purple plague (Fm-3m), self-supporting film (orientation (111), thickness 3.12 nm), 27 atomic layers, both faces Al-terminated and cut 0.87 Å above the next Au layer, 300 K, current along [1-21] / RPBE on rescaled r2SCAN geometries (remark: not checked against measurements) / ballistic conductance per unit width G/W: 24.9 G₀/nm / ballistic conductance per unit area: 0.608 ×10¹⁵ S/m² / specific ballistic conductance (G/A) divided by its bulk value: 0.836 / σ/σ<sub>bulk</sub> (same constant τ): 0.616
tungsten carbide (P-6m2), self-supporting film (orientation (0001), thickness 0.71 nm), 5 atomic layers, both faces W-terminated, with 6.8 Cl atoms/nm² adsorbed in an ordered layer on the top face, 300 K, current along [11-20] / PBEsol + non-self-consistent spin-orbit coupling on rescaled r2SCAN geometries (remark: not checked against measurements; the adsorbed atoms are so close that they probably repel and overlap) / ballistic conductance per width G/W at -0.2 eV relative to the Fermi level: 4.82 G₀/nm / ballistic conductance per width G/W at -0.1 eV relative to the Fermi level: 5.09 G₀/nm / ballistic conductance per width G/W at +0.1 eV relative to the Fermi level: 5.09 G₀/nm / ballistic conductance per width G/W at +0.2 eV relative to the Fermi level: 5.44 G₀/nm
nickel monosilicide (Pnma), self-supporting film (orientation (001), thickness 1.11 nm), 16 atomic layers, both faces Si-terminated and cut 0.59 Å above the next Ni layer, with 5.9 N atoms/nm² adsorbed in an ordered layer on the top face, 300 K, current along [100] / RPBE on rescaled r2SCAN geometries (remark: not checked against measurements) / ballistic conductance per unit width G/W: 6.22 G₀/nm / ballistic conductance per unit area: 0.426 ×10¹⁵ S/m² / specific ballistic conductance (G/A) divided by its bulk value: 0.668 / σ/σ<sub>bulk</sub> (same constant τ): 0.385 / G<sub>bal</sub>/G<sub>bal</sub>,clean along the same crystal direction: 1.02
cobalt monosilicide (P2<sub>1</sub>3), self-supporting film (orientation (110), thickness 0.62 nm), 12 atomic layers, both faces Si-terminated and cut 0.58 Å above the next Co/Si layer, with 3.7 O atoms/nm² adsorbed in an ordered layer on the top face, 300 K, current along [001] / RPBE on rescaled r2SCAN geometries (remark: not checked against measurements; functionals differ widely on its moments) / ballistic conductance per unit width G/W: 2.76 G₀/nm / ballistic conductance per unit area: 0.340 ×10¹⁵ S/m² / specific ballistic conductance (G/A) divided by its bulk value: 4.51 / σ/σ<sub>bulk</sub> (same constant τ): 4.09 / G↑/(G↑ + G↓) in the ballistic limit (↑ = majority spin): 42 % / G<sub>bal</sub>/G<sub>bal</sub>,clean along the same crystal direction: 0.953
tantalum phosphide (I4<sub>1</sub>md), self-supporting film (orientation (001), thickness 2.85 nm), 20 atomic layers, unlike faces with the top one Ta-terminated, 300 K, current along the more conductive in-plane <100> axis / RPBE on rescaled r2SCAN geometries (remark: not checked against measurements; functionals differ widely on its moments) / ballistic conductance per unit width G/W: 9.29 G₀/nm / ballistic conductance per unit area: 0.251 ×10¹⁵ S/m² / specific ballistic conductance (G/A) divided by its bulk value: 4.98 / σ/σ<sub>bulk</sub> (same constant τ): 3.82 / G↑/(G↑ + G↓) in the ballistic limit (↑ = majority spin): 52 %
palladium monosilicide (Pnma), self-supporting film (orientation (010), thickness 0.52 nm), 3 atomic layers, 300 K, current along [100] / RPBE on rescaled r2SCAN geometries (remark: not checked against measurements) / ballistic conductance per unit width G/W: 2.60 G₀/nm / ballistic conductance per unit area: 0.385 ×10¹⁵ S/m² / specific ballistic conductance (G/A) divided by its bulk value: 0.663 / σ/σ<sub>bulk</sub> (same constant τ): 0.315
gold (Fm-3m), self-supporting film (orientation (111), thickness 1.19 nm), 5 atomic layers, with 6.8 H atoms/nm² adsorbed in an ordered layer on the top face, 300 K, current along [10-1] / PBEsol on rescaled r2SCAN geometries (remark: not checked against measurements) / ballistic conductance per width G/W at -0.2 eV relative to the Fermi level: 10.1 G₀/nm / ballistic conductance per width G/W at -0.1 eV relative to the Fermi level: 10.1 G₀/nm / ballistic conductance per width G/W at +0.1 eV relative to the Fermi level: 10.4 G₀/nm / ballistic conductance per width G/W at +0.2 eV relative to the Fermi level: 11.1 G₀/nm
trimolybdenum silicide (Pm-3n), self-supporting film (orientation (100), thickness 1.41 nm), 11 atomic layers, both faces Mo/Si-terminated, 300 K, current along the less conductive in-plane <100> axis / RPBE on rescaled r2SCAN geometries (remark: not checked against measurements) / ballistic conductance per width G/W at -0.2 eV relative to the Fermi level: 11.0 G₀/nm / ballistic conductance per width G/W at -0.1 eV relative to the Fermi level: 12.5 G₀/nm / ballistic conductance per width G/W at +0.1 eV relative to the Fermi level: 13.0 G₀/nm / ballistic conductance per width G/W at +0.2 eV relative to the Fermi level: 12.9 G₀/nm